{"formula": "Y5Bi4Te", "sg": "I4/m", "case": "(100) surface, 9.8 Å film", "xc": "PET-OMat-S (machine-learned potential)", "surface energy σ [J m-2]": 0.62}
{"formula": "hexagonal Li2IrSi3", "sg": "P6_3/mmc, No. 194", "case": "(10-10) surface, d_slab = 12.9 Å", "xc": "HSE06", "remark": "doubtful: it includes the strain energy of another functional's geometry", "surface energy σ [J m-2]": 0.99}
{"formula": "hexagonal ScZrIn", "sg": "P6_3/mmc, No. 194", "case": "(10-10) surface, d_slab = 13.0 Å", "xc": "r2SCAN", "surface energy σ [J m-2]": 1.46}
{"formula": "hexagonal PbSe", "sg": "P6_3/mmc, No. 194", "case": "(10-10) surface, d_slab = 7.3 Å", "xc": "PBEsol", "surface energy σ [J m-2]": 0.29}
{"formula": "trigonal VWTaC3", "sg": "P3m1, No. 156", "case": "(11-20) surface, d_slab = 9.2 Å", "xc": "HSE06", "remark": "doubtful: it includes the strain energy of another functional's geometry", "surface energy σ [J m-2]": 2.76}
{"formula": "orthorhombic MgRhIn2", "sg": "Cmcm, No. 63", "case": "(001) surface, d_slab = 8.4 Å", "xc": "HSE06", "remark": "doubtful: it includes the strain energy of another functional's geometry", "surface energy σ [J m-2]": 1.01}
{"formula": "rhombohedral CaZnSbH", "sg": "R-3m, No. 166", "case": "(11-20) surface, d_slab = 4.3 Å", "xc": "HISS+SOC", "remark": "doubtful: it includes the strain energy of another functional's geometry", "surface energy σ [J m-2]": 0.46}
{"formula": "tetragonal Hf4RhCu", "sg": "P4/mmm, No. 123", "case": "(101) surface, d_slab = 12.2 Å", "xc": "PBEsol", "surface energy σ [J m-2]": 2.33}
{"formula": "monoclinic Pb3SSe2", "sg": "P2_1/m, No. 11", "case": "(010) surface, d_slab = 6.4 Å", "xc": "PET-OMAD-S (machine-learned potential)", "surface energy σ [J m-2]": 0.55}
{"formula": "CrB-type TiB", "case": "(100) surface, d_slab = 6.5 Å", "xc": "rMS-RPBEl", "remark": "doubtful: it includes the strain energy of another functional's geometry", "surface energy σ [J m-2]": 3.28}
{"formula": "tetragonal AgCd2AlO4", "sg": "I-42m, No. 121", "case": "(100) surface, d_slab = 10.1 Å", "xc": "PBEsol", "surface energy σ [J m-2]": 1.19}
{"formula": "SrPbSe2", "sg": "P4/mmm", "case": "(110) surface, 18.4 Å film", "xc": "HISS+SOC", "remark": "doubtful: it includes the strain energy of another functional's geometry", "surface energy σ [J m-2]": 0.25}
{"formula": "monoclinic In3GaNAs3", "sg": "Cm, No. 8", "case": "(010) surface, d_slab = 10.1 Å", "xc": "r2SCAN", "surface energy σ [J m-2]": 0.45}
{"formula": "rhombohedral Mg4Pt2Ag", "sg": "R-3m, No. 166", "case": "(0001) surface, d_slab = 14.2 Å", "xc": "LDA", "remark": "doubtful: it includes the strain energy of another functional's geometry", "surface energy σ [J m-2]": 1.13}
{"formula": "monoclinic VRh", "sg": "P2/m, No. 10", "case": "(001) surface, d_slab = 13.0 Å", "xc": "r2SCAN", "surface energy σ [J m-2]": 2.60}
{"formula": "Hf4RuZn3", "sg": "P4/mmm", "case": "(110) surface, 11.5 Å film", "xc": "r2SCAN", "surface energy σ [J m-2]": 1.94}
{"formula": "ε-FeSi", "case": "(001) surface, d_slab = 6.6 Å", "xc": "MACE-MPA-0 (machine-learned potential)", "surface energy σ [J m-2]": 2.13}
{"formula": "orthorhombic Zn2ZrGe2", "sg": "Cmcm, No. 63", "case": "(001) surface, d_slab = 3.8 Å", "xc": "PBEsol", "surface energy σ [J m-2]": 1.31}
{"formula": "monoclinic ZrTaW2C4", "sg": "P2_1/m, No. 11", "case": "(010) surface, d_slab = 7.8 Å", "xc": "r2SCAN", "surface energy σ [J m-2]": 3.07}
{"formula": "InSnI3", "sg": "C2/m", "case": "(110) surface, 8.6 Å film", "xc": "r2SCAN", "surface energy σ [J m-2]": 0.10}
{"formula": "orthorhombic V3W3Mo2", "sg": "Immm, No. 71", "case": "(010) surface, d_slab = 10.9 Å", "xc": "r2SCAN+SOC", "remark": "doubtful: it includes the strain energy of another functional's geometry", "surface energy σ [J m-2]": 3.17}
{"formula": "Na4TlI5", "sg": "Immm", "case": "(100) surface, 9.1 Å film", "xc": "PBEsol", "surface energy σ [J m-2]": 0.20}
{"formula": "monoclinic BaSr5O6", "sg": "C2/m, No. 12", "case": "(010) surface, d_slab = 11.0 Å", "xc": "PBEsol", "surface energy σ [J m-2]": 1.26}
{"formula": "rhombohedral Pd2Te3", "sg": "R-3, No. 148", "case": "(11-20) surface, d_slab = 10.6 Å", "xc": "r2SCAN+D3(BJ)+SOC", "remark": "doubtful: it includes the strain energy of another functional's geometry", "surface energy σ [J m-2]": 0.62}
{"formula": "Zr4C2TeSe", "sg": "P-6m2", "case": "(11-20) surface, 5.2 Å film", "xc": "HSEsol", "remark": "doubtful: it includes the strain energy of another functional's geometry", "surface energy σ [J m-2]": 2.05}
{"formula": "tetragonal Li2SrSnSe4", "sg": "I-42m, No. 121", "case": "(100) surface, d_slab = 10.5 Å", "xc": "HSE06", "surface energy σ [J m-2]": 0.32}
{"formula": "orthorhombic Mn3Si", "sg": "Pmmn, No. 59", "case": "(001) surface, d_slab = 4.2 Å", "xc": "r2SCAN", "remark": "doubtful: it includes the strain energy of another functional's geometry", "surface energy σ [J m-2]": 2.05}
{"formula": "monoclinic InSbTe4", "sg": "C2/m, No. 12", "case": "(010) surface, d_slab = 8.6 Å", "xc": "r2SCAN", "remark": "doubtful: it includes the strain energy of another functional's geometry", "surface energy σ [J m-2]": 0.24}
{"formula": "Zr2Al3", "sg": "Fdd2", "case": "(100) surface, 9.6 Å film", "xc": "r2SCAN", "surface energy σ [J m-2]": 1.87}
{"formula": "orthorhombic RuCrO4", "sg": "Cmmm, No. 65", "case": "(100) surface, d_slab = 12.6 Å", "xc": "MACE-MPA-0 (machine-learned potential)", "surface energy σ [J m-2]": 1.48}
{"formula": "D023 MgAg3", "sg": "I4/mmm", "case": "(100) surface, 8.1 Å film", "xc": "PET-MAD-S 1.6 (machine-learned potential)", "surface energy σ [J m-2]": 1.04}
{"formula": "cubic ZrRuNiIn", "sg": "F-43m, No. 216", "case": "(110) surface, d_slab = 9.0 Å", "xc": "HSE06", "remark": "doubtful: it includes the strain energy of another functional's geometry", "surface energy σ [J m-2]": 1.61}